{"formula": "TiWCN", "sg": "P2/m", "xc": "r²SCAN", "DOS within ~0.2 eV of EF [states/eV per atom]": 0.503}